Simulation summary

With DFT (r2SCAN), we obtain for a K_Al center in Al3YN4 (space group No. 8) (alloy with ordered site occupancy, 2a crystallographic site with 4 adjacent nitrogen atoms, 1.95 Å away on average) (remark: this charge state isn't settled) a d_min(K–N), q = -2 of 2.47 Å and a distance of the K atom from the lattice site, charge -2 of 0.09 Å.
Calculations on interstitial K in BN (space group F-43m) with DD-RSH-CAM (remark: the guest may have taken a host atom's site; this charge state isn't settled) yield a d_min(K–N), q = -2 of 2.01 Å and a d_min(K–N), q = -3 of 2.01 Å.